[PBEsol] tetragonal Ga2AlAs3 (gallium aluminum arsenide) (I-4m2, tetragonal), at 1 gigapascals: lowest optical-branch frequency at the BZ center (negative for an imaginary mode) = 70.35 1/cm, direction-averaged lattice contribution to the thermal conductivity at 300 K = 30.98 W/m·K, phonon thermal conductivity κ_ph in the plane normal to c at 300 K = 33.44 W/m·K, isotropic average of the lattice thermal conductivity tensor at 300 K in the absence of isotopic disorder = 31.40 W/m·K
[r²SCAN] tetragonal W-Ir compound WIr (I41/amd, tetragonal): intrinsic resistivity at 300 K = 21.5 μΩ cm
[rVV10] trigonal ordered SnS0.25Se1.75 (P3m1, trigonal) (remark: without LO-TO splitting): highest phonon wavenumber at q = 0 (without LO–TO splitting) = 279 1/cm
[r²SCAN] tetragonal ordered GaAs0.5Sb0.5 (P4/nmm, tetragonal): average volume per atom = 21.9 Å³/atom
[GFN1-xTB (tight binding)] tetragonal Be4CdTe5 (beryllium cadmium telluride) (I-4m2, tetragonal), uniaxial strain ε = -1.6% along [001] (remark: without LO-TO splitting): highest phonon wavenumber at q = 0 (without LO–TO splitting) = 639 1/cm
[SevenNet-0 (machine-learned potential)] tetragonal AlBaGeF (P4/nmm, tetragonal): lowest optical-branch frequency at the BZ center (negative for an imaginary mode) = 53.32 1/cm
[r²SCAN] rhombohedral ordered In0.5Ga0.5N (R3m, rhombohedral): lowest optical-branch frequency at the BZ center (negative for an imaginary mode) = 64.12 1/cm
[rigid-ion Morse (force field)] CoZnSn2O6 (R3) (remark: without LO-TO splitting): highest phonon wavenumber at q = 0 (without LO–TO splitting) = 750 1/cm
[PBEsol] tetragonal Pd-Au-Zn compound PdAu2Zn (I-4m2, tetragonal): intrinsic resistivity at 300 K = 4.6 μΩ cm
[PBEsol] monoclinic Na2AsInTe4 (P2/m, monoclinic): compression modulus = 34 GPa
[r²SCAN] monoclinic ordered Si0.5Ge2.5N4 (Cc, monoclinic): conduction-band effective mass = 0.30 m_0
[optB88-vdW] monoclinic Cu2AlGaCl8 (copper aluminum gallium chloride) (C2, monoclinic) (remark: doubtful: it relaxed to a cell whose proportions differ from the given one's by over 8%): ΔH_f = -1.29 eV/atom
[HSE06] monoclinic Sc-Pt-Al-Ga compound Sc6Pt4AlGa (C2/m, monoclinic): ΔH_f = -1.17 eV/atom
[PET-MAD-S 1.6 (machine-learned potential)] triclinic AgZnAlSe3 (silver zinc aluminum selenide) (P1, triclinic): average volume per atom = 24.0 Å³/atom
[r²SCAN] rhombohedral Li4ZnN2 (lithium zinc nitride) (R-3m, rhombohedral): conduction-band effective mass = 0.62 m_0
[HSE06] rock-salt InAs (Fm-3m), -3% uniaxial strain along [110]: lowest optical-branch frequency at the BZ center (negative for an imaginary mode) = 102.3 1/cm